Crystal & System & Theory & Remark & Shortest distance from the molecule's O to the surface's Zr [Å] & Shortest distance from the molecule's H to the surface's O [Å] & Elongation of the molecule's most stretched O-H bond on adsorption [%] & Net Bader charge of the adsorbed molecule [e] \\
\hline
hydroxylated m-ZrO2(-111) surface (4.5 bridging OH/nm²) & ethanol adsorbed, supercell area of 1.33 nm² & r²SCAN+rVV10 & includes a rearrangement of the surface & 2.24 & 1.48 & 9 & 0.00 \\